compound; symmetry; functional; result
Cr9FeB6; I4/m, tetragonal; r2SCAN meta-GGA; "elastic tensor component C11 515 GPa; elastic tensor component C12 81.3 GPa; elastic tensor component C13 132 GPa; elastic tensor component C33 435 GPa; elastic tensor component C44 215 GPa; elastic tensor component C66 199 GPa"
Ba4AuO; P21/m, monoclinic; r2SCAN meta-GGA; elastic tensor component C46 3.1 GPa
CaCu2Zn3; P6/mmm, hexagonal; r2SCAN meta-GGA; "elastic tensor component C11 126 GPa; elastic tensor component C12 52.4 GPa; elastic tensor component C13 64.2 GPa; elastic tensor component C33 161 GPa; elastic tensor component C44 41.7 GPa"
niningerite (MgS); -; r2SCAN meta-GGA; "elastic tensor component C11 151 GPa; elastic tensor component C12 44.0 GPa; elastic tensor component C44 60.2 GPa"
KCu2H3Se2O10; C2/m, monoclinic; r2SCAN meta-GGA; "elastic tensor component C44 31.8 GPa; elastic tensor component C55 36.8 GPa; elastic tensor component C66 23.6 GPa; elastic tensor component C15 21.9 GPa; elastic tensor component C25 -1.9 GPa; elastic tensor component C35 3.3 GPa"
HfTiMoAl; P4mm, tetragonal; r2SCAN meta-GGA; "elastic tensor component C11 229 GPa; elastic tensor component C12 102 GPa; elastic tensor component C13 99.8 GPa; elastic tensor component C33 197 GPa; elastic tensor component C44 60.4 GPa; elastic tensor component C66 73.7 GPa"
V4GaGe; P4/mmm, tetragonal; r2SCAN meta-GGA; "elastic tensor component C11 221 GPa; elastic tensor component C12 101 GPa; elastic tensor component C13 70.2 GPa; elastic tensor component C33 265 GPa; elastic tensor component C44 109 GPa; elastic tensor component C66 107 GPa"
Ca2CrAsO6; P21/m, monoclinic; r2SCAN+U; elastic tensor component C46 0.0 GPa
Ca2Nb3O8; C2/m, monoclinic; r2SCAN meta-GGA; elastic tensor component C46 8.1 GPa
ordered HfGa0.5Al0.5; P21/m, monoclinic; r2SCAN meta-GGA; elastic tensor component C46 -17.5 GPa
TaZn5; Cmmm; r2SCAN meta-GGA; "elastic tensor component C44 69.1 GPa; elastic tensor component C55 69.1 GPa; elastic tensor component C66 87.4 GPa"
Y3PtSi3; C2/m, monoclinic; r2SCAN meta-GGA; "elastic tensor component C11 206 GPa; elastic tensor component C12 67.2 GPa; elastic tensor component C13 47.7 GPa; elastic tensor component C22 197 GPa; elastic tensor component C23 63.9 GPa; elastic tensor component C33 190 GPa"